orthorhombic Ga<sub>3</sub>InSb<sub>4</sub> (Pmm2, orthorhombic), neutral antimony vacancy defect (next to 4 Ga), 32-atom host supercell, chemical potentials taken from the elemental phases
functional: DFT (PBEsol)
energy of formation: 3.06 eV

HfZrAs2S2 (C2), neutral H interstitial, 30-atom cell, from the pure elements
functional: SOGGA
remark: doubtful: it includes the strain energy of another functional's geometry
energy of formation: 0.43 eV

triclinic Ge<sub>3</sub>SiSn (P1, triclinic), neutral germanium vacancy defect (next to 1 Si and 3 Sn), 30-atom host supercell, chemical potentials taken from the elemental phases
functional: hybrid DFT (HSE06)
remark: doubtful: it includes the strain energy of another functional's geometry
energy of formation: 1.66 eV

tetragonal Al<sub>3</sub>Cu<sub>3</sub>NbTa (P4mm, tetragonal), neutral copper vacancy defect (next to 4 Al, 4 Cu and 4 Nb), 32-atom host supercell, chemical potentials taken from the elemental phases
functional: rev-vdW-DF2
remark: doubtful: it includes the strain energy of another functional's geometry
energy of formation: 1.35 eV

monoclinic CdGe<sub>2</sub>Na<sub>6</sub> (C2/m, monoclinic), neutral sodium on the cadmium site, 36-atom host supercell, chemical potentials taken from the elemental phases
functional: DFT (PBEsol)
energy of formation: 0.68 eV

orthorhombic Bi<sub>2</sub>CdRa<sub>2</sub> (Ibam, orthorhombic), neutral bismuth vacancy defect, 30-atom host supercell, chemical potentials taken from the elemental phases
functional: vdW-DF-cx
remark: doubtful: it includes the strain energy of another functional's geometry
energy of formation: 2.07 eV

tetragonal Cu<sub>2</sub>O<sub>5</sub>Sc<sub>2</sub>Se<sub>2</sub>Sr<sub>3</sub> (I4/mmm, tetragonal), neutral scandium vacancy defect, 28-atom host supercell, chemical potentials taken from the elemental phases
functional: r2SCAN+D3(BJ)-ATM
energy of formation: 12.55 eV

rhombohedral Li<sub>2</sub>PbF<sub>6</sub> (lithium hexafluoroplumbate) (R3, rhombohedral), neutral lithium self-interstitial, 36-atom host supercell, chemical potentials taken from the elemental phases
functional: SevenNet-0 (machine-learned potential)
energy of formation: -4.49 eV

monoclinic Nb<sub>2</sub>PdS<sub>6</sub> (C2/m, monoclinic), neutral palladium self-interstitial, 27-atom host supercell, chemical potentials taken from the elemental phases
functional: rVV10
energy of formation: 0.05 eV

Y₄SiSbTe₂ (#10), neutral interstitial Si (Siᵢ), 32-atom cell, from the pure elements
functional: PET-OMAD-S (machine-learned potential)
energy of formation: 1.80 eV

tetragonal Pt<sub>2</sub>SrZr<sub>2</sub> (I4/mmm, tetragonal), neutral platinum self-interstitial, 25-atom host supercell, chemical potentials taken from the elemental phases
functional: DFT-LDA
remark: doubtful: it includes the strain energy of another functional's geometry
energy of formation: -0.93 eV

tetragonal CuPd<sub>4</sub>Si<sub>3</sub>Sr<sub>2</sub> (P-4m2, tetragonal), neutral copper on the silicon site (5-fold site), 30-atom host supercell, chemical potentials taken from the elemental phases
functional: DFT (PBEsol)
energy of formation: 1.39 eV